pyrochlore Sc2Ge2O7, carriers: electrons
functional: HSE
HSE06 electron effective mass along the lightest direction: 1.96 mₑ
effective mass m* of electrons along the axis of largest mass from the HSE06 hybrid functional: 1.96 mₑ
assured electron density-of-states effective mass (HSE06): 5.89 mₑ
electron complexity factor (HSE06): 5.2
assured n-type complexity factor calculated with the HSE06 hybrid functional: 5.2
smallest HSE06-calculated vertical energy difference between the electron band and the next band near the CB edge: 0.00 eV

BaMg3Ga2Ge2O10Cl2 in P-1, carriers: electrons
functional: HSE
HSE06 electron effective mass along the lightest direction: 0.35 mₑ
effective mass m* of electrons along the axis of largest mass from the HSE06 hybrid functional: 0.42 mₑ
assured electron density-of-states effective mass (HSE06): 0.37 mₑ
electron complexity factor (HSE06): 1
assured n-type complexity factor calculated with the HSE06 hybrid functional: 1
smallest HSE06-calculated vertical energy difference between the electron band and the next band near the CB edge: 1.39 eV

Zr3LaN5 in Cmcm, carriers: electrons
functional: HSE
HSE06 electron effective mass along the lightest direction: 0.32 mₑ
effective mass m* of electrons along the axis of largest mass from the HSE06 hybrid functional: 0.73 mₑ
assured electron density-of-states effective mass (HSE06): 0.48 mₑ
electron complexity factor (HSE06): 1
assured n-type complexity factor calculated with the HSE06 hybrid functional: 1
smallest HSE06-calculated vertical energy difference between the electron band and the next band near the CB edge: 0.39 eV

Ga2SiO5 in Pnma, carriers: electrons
functional: HSE
HSE06 electron effective mass along the lightest direction: 0.33 mₑ
effective mass m* of electrons along the axis of largest mass from the HSE06 hybrid functional: 0.41 mₑ
assured electron density-of-states effective mass (HSE06): 0.37 mₑ
electron complexity factor (HSE06): 1
assured n-type complexity factor calculated with the HSE06 hybrid functional: 1
smallest HSE06-calculated vertical energy difference between the electron band and the next band near the CB edge: 2.55 eV

GaPO4 in P2/c, carriers: electrons
functional: HSE
HSE06 electron effective mass along the lightest direction: 0.50 mₑ
effective mass m* of electrons along the axis of largest mass from the HSE06 hybrid functional: 0.52 mₑ
assured electron density-of-states effective mass (HSE06): 0.51 mₑ
electron complexity factor (HSE06): 1
assured n-type complexity factor calculated with the HSE06 hybrid functional: 1
smallest HSE06-calculated vertical energy difference between the electron band and the next band near the CB edge: 1.27 eV

low-BaSi2O5, carriers: electrons
functional: HSE
HSE06 electron effective mass along the lightest direction: 0.47 mₑ
effective mass m* of electrons along the axis of largest mass from the HSE06 hybrid functional: 0.50 mₑ
assured electron density-of-states effective mass (HSE06): 0.48 mₑ
electron complexity factor (HSE06): 1
assured n-type complexity factor calculated with the HSE06 hybrid functional: 1
smallest HSE06-calculated vertical energy difference between the electron band and the next band near the CB edge: 0.79 eV

Ba4Ge5Si3O20 in P1, carriers: electrons
functional: HSE
HSE06 electron effective mass along the lightest direction: 0.48 mₑ
effective mass m* of electrons along the axis of largest mass from the HSE06 hybrid functional: 0.57 mₑ
assured electron density-of-states effective mass (HSE06): 0.51 mₑ
electron complexity factor (HSE06): 1
assured n-type complexity factor calculated with the HSE06 hybrid functional: 1
smallest HSE06-calculated vertical energy difference between the electron band and the next band near the CB edge: 0.74 eV